{"formula": "CaCu2Ge2", "sg": "I4/mmm, No. 139", "case": "Fuchs–Sondheimer p = 0, no grain-boundary scattering, averaged over orientations", "xc": "r²SCAN + a Boltzmann size-effect model", "remark": "not checked against measurements; its bulk resistivity comes from a calculation that missed its lab check", "295 K resistivity of a square nanowire, 5 nm × 5 nm cross-section [μΩ-cm]": 35.6, "295 K resistivity of a square nanowire, 10 nm × 10 nm cross-section [μΩ-cm]": 22.8, "295 K resistivity of a square nanowire, 20 nm × 20 nm cross-section [μΩ-cm]": 16.3, "295 K resistivity of a square nanowire, 50 nm × 50 nm cross-section [μΩ-cm]": 12.5}
{"formula": "WAlB MAB phase", "case": "(100)-oriented single crystal, current direction [001], completely diffuse boundary scattering at the surfaces", "xc": "r²SCAN + a Boltzmann size-effect model", "remark": "not checked against measurements; its bulk resistivity comes from a calculation that missed its lab check", "295 K resistivity of a square nanowire, 5 nm × 5 nm cross-section [μΩ-cm]": 65.5, "295 K resistivity of a square nanowire, 10 nm × 10 nm cross-section [μΩ-cm]": 43.9, "295 K resistivity of a square nanowire, 20 nm × 20 nm cross-section [μΩ-cm]": 32.4}
{"formula": "Mg2Cu", "sg": "Fddd", "case": "(001) top surface, current along [110], single crystal with fully diffuse surfaces, with a the shortest axis and c the longest", "xc": "r²SCAN + a Boltzmann size-effect model", "remark": "not checked against measurements; its bulk resistivity comes from a calculation that missed its lab check", "295 K resistivity of a square nanowire, 5 nm × 5 nm cross-section [μΩ-cm]": 29.9, "295 K resistivity of a square nanowire, 10 nm × 10 nm cross-section [μΩ-cm]": 18.5, "295 K resistivity of a square nanowire, 20 nm × 20 nm cross-section [μΩ-cm]": 12.5}
{"formula": "B1 YS", "case": "(110)-oriented single crystal, current direction [1-10], completely diffuse boundary scattering at the surfaces", "xc": "r²SCAN + a Boltzmann size-effect model", "remark": "not checked against measurements; its bulk resistivity comes from a calculation that missed its lab check", "295 K resistivity of a square nanowire, 5 nm × 5 nm cross-section [μΩ-cm]": 43.4, "295 K resistivity of a square nanowire, 10 nm × 10 nm cross-section [μΩ-cm]": 32.9, "295 K resistivity of a square nanowire, 20 nm × 20 nm cross-section [μΩ-cm]": 27.9}
{"formula": "epsilon-Cu3Sn", "sg": "Pmmn, No. 59", "case": "upper face (101), I parallel to the (101) plane and ⊥ [010], single grain, diffuse surfaces (p = 0), lattice parameters with a less than b", "xc": "r²SCAN + a Boltzmann size-effect model", "remark": "not checked against measurements; its bulk resistivity comes from a calculation that missed its lab check", "295 K resistivity of a square nanowire, 5 nm × 5 nm cross-section [μΩ-cm]": 28.4, "295 K resistivity of a square nanowire, 10 nm × 10 nm cross-section [μΩ-cm]": 17.1, "295 K resistivity of a square nanowire, 20 nm × 20 nm cross-section [μΩ-cm]": 11.5}
{"formula": "CsCl-type ScAl", "case": "J ⟂ [100] within the (001) surface plane, single crystal, Fuchs-Sondheimer-type diffuse surfaces with p = 0", "xc": "r²SCAN + a Boltzmann size-effect model", "remark": "not checked against measurements; its bulk resistivity comes from a calculation that missed its lab check", "295 K resistivity of a square nanowire, 5 nm × 5 nm cross-section [μΩ-cm]": 52.7, "295 K resistivity of a square nanowire, 10 nm × 10 nm cross-section [μΩ-cm]": 33.2, "295 K resistivity of a square nanowire, 20 nm × 20 nm cross-section [μΩ-cm]": 23.4}
{"formula": "211 MAX phase Ti2AlC", "case": "J ⟂ [11-20] within the (0001) surface plane, single crystal, Fuchs-Sondheimer-type diffuse surfaces with p = 0", "xc": "r²SCAN + a Boltzmann size-effect model", "remark": "not checked against measurements; its bulk resistivity comes from a calculation that missed its lab check", "295 K resistivity of a square nanowire, 5 nm × 5 nm cross-section [μΩ-cm]": 20.8, "295 K resistivity of a square nanowire, 10 nm × 10 nm cross-section [μΩ-cm]": 15.1, "295 K resistivity of a square nanowire, 20 nm × 20 nm cross-section [μΩ-cm]": 11.8}
{"formula": "NiSi", "sg": "Pmmn, No. 59", "case": "upper face (110), I parallel to the (110) plane and ⊥ [1-10], single grain, diffuse surfaces (p = 0), lattice parameters with a less than b", "xc": "r²SCAN + a Boltzmann size-effect model", "remark": "not checked against measurements; its bulk resistivity comes from a calculation that missed its lab check", "295 K resistivity of a square nanowire, 5 nm × 5 nm cross-section [μΩ-cm]": 19.8, "295 K resistivity of a square nanowire, 10 nm × 10 nm cross-section [μΩ-cm]": 13.6, "295 K resistivity of a square nanowire, 20 nm × 20 nm cross-section [μΩ-cm]": 10.3}
{"formula": "PdCd", "sg": "P4/mmm, No. 123", "case": "J ⟂ [001] within the (110) surface plane, single crystal, Fuchs-Sondheimer-type diffuse surfaces with p = 0", "xc": "r²SCAN + a Boltzmann size-effect model", "remark": "not checked against measurements; its bulk resistivity comes from a calculation that missed its lab check", "295 K resistivity of a square nanowire, 5 nm × 5 nm cross-section [μΩ-cm]": 36.5, "295 K resistivity of a square nanowire, 10 nm × 10 nm cross-section [μΩ-cm]": 20.3, "295 K resistivity of a square nanowire, 20 nm × 20 nm cross-section [μΩ-cm]": 12.2}
{"formula": "YRh2Si2", "sg": "I4/mmm, No. 139", "case": "Fuchs–Sondheimer p = 0, no grain-boundary scattering, averaged over orientations", "xc": "RPBE + a Boltzmann size-effect model", "remark": "not checked against measurements; its bulk resistivity comes from a calculation that missed its lab check", "295 K resistivity of a square nanowire, 5 nm × 5 nm cross-section [μΩ-cm]": 57.6, "295 K resistivity of a square nanowire, 10 nm × 10 nm cross-section [μΩ-cm]": 40.0, "295 K resistivity of a square nanowire, 20 nm × 20 nm cross-section [μΩ-cm]": 31.0, "295 K resistivity of a square nanowire, 50 nm × 50 nm cross-section [μΩ-cm]": 25.8}
{"formula": "Ca2Pd3Ge", "sg": "R-3m", "case": "(10-10) top surface, current along [-12-10], single crystal with fully diffuse surfaces", "xc": "r²SCAN + a Boltzmann size-effect model", "remark": "not checked against measurements; its bulk resistivity comes from a calculation that missed its lab check", "295 K resistivity of a square nanowire, 5 nm × 5 nm cross-section [μΩ-cm]": 67.1, "295 K resistivity of a square nanowire, 10 nm × 10 nm cross-section [μΩ-cm]": 42.8, "295 K resistivity of a square nanowire, 20 nm × 20 nm cross-section [μΩ-cm]": 30.0}
{"formula": "CsCl-type RuSi", "sg": "Pm-3m", "case": "(111) top surface, current in that plane and perpendicular to [10-1], single crystal with fully diffuse surfaces", "xc": "r²SCAN + a Boltzmann size-effect model", "remark": "not checked against measurements; its bulk resistivity comes from a calculation that missed its lab check", "295 K resistivity of a square nanowire, 5 nm × 5 nm cross-section [μΩ-cm]": 36.7, "295 K resistivity of a square nanowire, 10 nm × 10 nm cross-section [μΩ-cm]": 21.0, "295 K resistivity of a square nanowire, 20 nm × 20 nm cross-section [μΩ-cm]": 12.9}
{"formula": "Pd5AgP", "sg": "P4/mmm, No. 123", "case": "Fuchs–Sondheimer p = 0, no grain-boundary scattering, averaged over orientations", "xc": "r²SCAN + a Boltzmann size-effect model", "remark": "not checked against measurements; its bulk resistivity comes from a calculation that missed its lab check", "295 K resistivity of a square nanowire, 5 nm × 5 nm cross-section [μΩ-cm]": 35.6, "295 K resistivity of a square nanowire, 10 nm × 10 nm cross-section [μΩ-cm]": 22.5, "295 K resistivity of a square nanowire, 20 nm × 20 nm cross-section [μΩ-cm]": 15.8, "295 K resistivity of a square nanowire, 50 nm × 50 nm cross-section [μΩ-cm]": 11.8}
{"formula": "LaPt", "sg": "Cmcm", "case": "(110) top surface, current in that plane and perpendicular to [001], single crystal with fully diffuse surfaces", "xc": "r²SCAN + a Boltzmann size-effect model", "remark": "not checked against measurements; its bulk resistivity comes from a calculation that missed its lab check", "295 K resistivity of a square nanowire, 5 nm × 5 nm cross-section [μΩ-cm]": 58.7, "295 K resistivity of a square nanowire, 10 nm × 10 nm cross-section [μΩ-cm]": 40.8, "295 K resistivity of a square nanowire, 20 nm × 20 nm cross-section [μΩ-cm]": 32.1}
{"formula": "HfNi2Si2", "sg": "I4/mmm, No. 139", "case": "Fuchs–Sondheimer p = 0, no grain-boundary scattering, averaged over orientations", "xc": "PBEsol + a Boltzmann size-effect model", "remark": "not checked against measurements; its bulk resistivity comes from a calculation that missed its lab check", "295 K resistivity of a square nanowire, 5 nm × 5 nm cross-section [μΩ-cm]": 33.1, "295 K resistivity of a square nanowire, 10 nm × 10 nm cross-section [μΩ-cm]": 22.8, "295 K resistivity of a square nanowire, 20 nm × 20 nm cross-section [μΩ-cm]": 17.6, "295 K resistivity of a square nanowire, 50 nm × 50 nm cross-section [μΩ-cm]": 14.6}
{"formula": "YNi2Si2", "sg": "I4/mmm", "case": "(110) top surface, current along [1-11], single crystal with fully diffuse surfaces", "xc": "r²SCAN + a Boltzmann size-effect model", "remark": "not checked against measurements; its bulk resistivity comes from a calculation that missed its lab check", "295 K resistivity of a square nanowire, 5 nm × 5 nm cross-section [μΩ-cm]": 31.8, "295 K resistivity of a square nanowire, 10 nm × 10 nm cross-section [μΩ-cm]": 22.7, "295 K resistivity of a square nanowire, 20 nm × 20 nm cross-section [μΩ-cm]": 18.2}
{"formula": "L12 ScRh3", "case": "(001)-oriented single crystal, current direction [100], completely diffuse boundary scattering at the surfaces", "xc": "r²SCAN + a Boltzmann size-effect model", "remark": "not checked against measurements; its bulk resistivity comes from a calculation that missed its lab check", "295 K resistivity of a square nanowire, 5 nm × 5 nm cross-section [μΩ-cm]": 31.2, "295 K resistivity of a square nanowire, 10 nm × 10 nm cross-section [μΩ-cm]": 22.6, "295 K resistivity of a square nanowire, 20 nm × 20 nm cross-section [μΩ-cm]": 18.2}
{"formula": "beta1-Cu3Al", "sg": "Fm-3m, No. 225", "case": "J ⟂ [110] within the (001) surface plane, single crystal, Fuchs-Sondheimer-type diffuse surfaces with p = 0", "xc": "r²SCAN + a Boltzmann size-effect model", "remark": "not checked against measurements; its bulk resistivity comes from a calculation that missed its lab check; the phonons aren't converged; the lattice has imaginary phonons at 295 K in one or more functionals", "295 K resistivity of a square nanowire, 5 nm × 5 nm cross-section [μΩ-cm]": 20.2, "295 K resistivity of a square nanowire, 10 nm × 10 nm cross-section [μΩ-cm]": 12.0, "295 K resistivity of a square nanowire, 20 nm × 20 nm cross-section [μΩ-cm]": 7.92}
{"formula": "Hf2PbC", "sg": "P63/mmc", "case": "(0001) top surface, current along [11-20], single crystal with fully diffuse surfaces", "xc": "r²SCAN + a Boltzmann size-effect model", "remark": "not checked against measurements; its bulk resistivity comes from a calculation that missed its lab check", "295 K resistivity of a square nanowire, 5 nm × 5 nm cross-section [μΩ-cm]": 27.0, "295 K resistivity of a square nanowire, 10 nm × 10 nm cross-section [μΩ-cm]": 19.6, "295 K resistivity of a square nanowire, 20 nm × 20 nm cross-section [μΩ-cm]": 15.8}
{"formula": "AlB2-type NbB2", "sg": "P6/mmm, No. 191", "case": "J ⟂ [0001] within the (11-20) surface plane, single crystal, Fuchs-Sondheimer-type diffuse surfaces with p = 0", "xc": "r²SCAN + a Boltzmann size-effect model", "remark": "not checked against measurements; its bulk resistivity comes from a calculation that missed its lab check", "295 K resistivity of a square nanowire, 5 nm × 5 nm cross-section [μΩ-cm]": 22.2, "295 K resistivity of a square nanowire, 10 nm × 10 nm cross-section [μΩ-cm]": 15.9, "295 K resistivity of a square nanowire, 20 nm × 20 nm cross-section [μΩ-cm]": 12.7}
{"formula": "TaPd2", "sg": "Immm, No. 71", "case": "(111)-oriented single crystal, current direction [1-10], completely diffuse boundary scattering at the surfaces", "xc": "r²SCAN + a Boltzmann size-effect model", "remark": "not checked against measurements; its bulk resistivity comes from a calculation that missed its lab check", "295 K resistivity of a square nanowire, 5 nm × 5 nm cross-section [μΩ-cm]": 27.3, "295 K resistivity of a square nanowire, 10 nm × 10 nm cross-section [μΩ-cm]": 20.1, "295 K resistivity of a square nanowire, 20 nm × 20 nm cross-section [μΩ-cm]": 16.3}
{"formula": "Pt2Al3", "sg": "P-3m1, No. 164", "case": "(10-10)-oriented single crystal, current direction [-12-10], completely diffuse boundary scattering at the surfaces", "xc": "r²SCAN + a Boltzmann size-effect model", "remark": "not checked against measurements; its bulk resistivity comes from a calculation that missed its lab check", "295 K resistivity of a square nanowire, 5 nm × 5 nm cross-section [μΩ-cm]": 28.6, "295 K resistivity of a square nanowire, 10 nm × 10 nm cross-section [μΩ-cm]": 17.2, "295 K resistivity of a square nanowire, 20 nm × 20 nm cross-section [μΩ-cm]": 11.2}
{"formula": "L12 Al3Sc", "case": "(001)-oriented single crystal, current direction [100], completely diffuse boundary scattering at the surfaces", "xc": "r²SCAN + a Boltzmann size-effect model", "remark": "not checked against measurements; its bulk resistivity comes from a calculation that missed its lab check", "295 K resistivity of a square nanowire, 5 nm × 5 nm cross-section [μΩ-cm]": 38.3, "295 K resistivity of a square nanowire, 10 nm × 10 nm cross-section [μΩ-cm]": 22.0, "295 K resistivity of a square nanowire, 20 nm × 20 nm cross-section [μΩ-cm]": 13.8}
{"formula": "MgIn3", "sg": "Pm-3m, No. 221", "case": "(110)-oriented single crystal, current direction [001], completely diffuse boundary scattering at the surfaces", "xc": "r²SCAN + a Boltzmann size-effect model", "remark": "not checked against measurements; its bulk resistivity comes from a calculation that missed its lab check", "295 K resistivity of a square nanowire, 5 nm × 5 nm cross-section [μΩ-cm]": 27.5, "295 K resistivity of a square nanowire, 10 nm × 10 nm cross-section [μΩ-cm]": 17.6, "295 K resistivity of a square nanowire, 20 nm × 20 nm cross-section [μΩ-cm]": 12.6}